Formula; Symmetry; Case; Functional; Remark; Result
Tl2Ba2Bi2Mg11F34; P-1, no. 2; temperature: 300; Boltzmann equation in PET-MAD, on a structure that the potential relaxed and DFT didn't; -; "direction-averaged lattice thermal conductivity at 300 K from the phonon BTE with a machine-learning interatomic potential 1.10 W/m-K; largest eigenvalue of the κl tensor at 300 K (MLIP + BTE) 1.19 W/m-K; Boltzmann-transport lattice thermal conductivity κl along the poorest-conducting direction at 300 K from a machine-learned force field 0.98 W/m-K; ratio of maximum to minimum directional lattice thermal conductivity at 300 K from the Boltzmann transport equation with a machine learning interatomic potential 1.21; isotropic average of κl at 300 K in the absence of isotopic disorder (MLFF-based Boltzmann transport calculation) 1.10 W/m-K; mean ratio of phonon linewidth to phonon frequency at 300 K from the Boltzmann equation with MLIP force constants 4.29 %"
YAgTe2; P3m1, no. 156; -; r2SCAN+rVV10; -; net spin moment 0.00 μB per atom
KYHf3CN4; R-3m; (0001) surface; r2SCAN meta-GGA; may be polar; E_surf 0.82 J/m²
Ac5Sn3O; P6_3/mcm, no. 193; -; r2SCAN+rVV10; -; net spin moment 0.00 μB per atom
CoIr4; I4/m, no. 87; -; r2SCAN meta-GGA; -; "shear modulus of elasticity 199 GPa; elastic modulus 498 GPa"
Ca3Sc2S5; P6_3/mmc, no. 194; -; r2SCAN+rVV10; -; net spin moment 0.00 μB per atom
Zr5Ge3(0001) slab; P6_3/mcm, no. 193; -; r2SCAN meta-GGA; -; workfunction 3.26 eV
Hf3TeSe5; P31m; -; r2SCAN+D4; -; "frequency of the lowest-lying optical mode 56 cm⁻¹; highest Γ-point phonon frequency including LO–TO splitting 223 cm⁻¹; summed width of the hyperbolic frequency windows 102 cm⁻¹; lowest polar phonon frequency 96 cm⁻¹"